Calculated properties

formula & system & method & remark & initial-state O 1s binding-energy shift (relative to its element's mean in the defect-free film) [eV] & initial-state O 1s binding-energy shift (relative to the same atom without the defect) [eV] \\
\hline
low-density a-InGaZnO$_4$ (ρ = 5.24 g/cm³) & O atom (bonded to 2 In and 2 Zn; 3.32 Å from the defect) at an O vacancy (charge 0; the missing O was bonded to 2 In and 1 Zn; nearest metals In at 1.6 Å, In at 1.7 Å, Zn at 2.2 Å, Ga at 3.2 Å and Zn at 3.3 Å) & r2SCAN meta-GGA & not checked against measurements; a learned potential made the glass; with the core hole its sign may differ & -0.14 & -0.04 \\